When the band of the bend of SiH bonded to three Si (6 modes per cell) at the reacting site before the step SiHCl3(g) → SiHCl2* + Cl* (at two bonded surface atoms (bare Si and bare Si)) on Si(110) slab with H atoms on the remaining surface sites (1.3 nm² cell) is calculated with GGA-PBEsol (remark: not checked against measurements), the infrared intensity (per cell, field normal to the surface) is 2.4 km/mol.